First-principles data

F-terminated amorphous Al2O3 (7.2 F nm⁻²), methoxo(methyl)bis(methylcyclopentadienyl)hafnium adsorbed, 2.22 nm² cell
functional: transition-state theory on ωB97M-V//r2SCAN+rVV10
remark: not checked against measurements; one patch of a glass that a learned potential made; the slab has a lower form
k_B T² d ln k_des/dT for molecular desorption at 250 °C: 2.23 eV
log10(k_des/s⁻¹) for molecular desorption at 150 °C: -5.9
log10(k_des/s⁻¹) for molecular desorption at 250 °C: -0.8
log10(k_des/s⁻¹) for molecular desorption at 350 °C: 2.6
log10(k_des/s⁻¹) for molecular desorption at 450 °C: 5.1

bare W(110), tricarbonyl(cycloheptatriene)molybdenum adsorbed on a full inhibitor layer of aniline (bound by aniline → C6H6N* + ½ H2; 2.7 per nm²), less one molecule per cell,, 1.48 nm² cell
functional: rev-vdW-DF2//r2SCAN+rVV10
remark: not checked against measurements
adsorption energy for molecular (undissociated) adsorption, negative if favorable: -1.09 eV